Calculated properties

Zr4CuO2 [Cmcm] by r2SCAN => interband ε2 (3 eV) 13, interband ε2 (5 eV) 8.1
Y<sub>2</sub>FeGa<sub>8</sub> [P4/mmm, No. 123] by r2SCAN => resistivity times mean free path along worst axis 23.1 ×10⁻¹⁶ Ω m²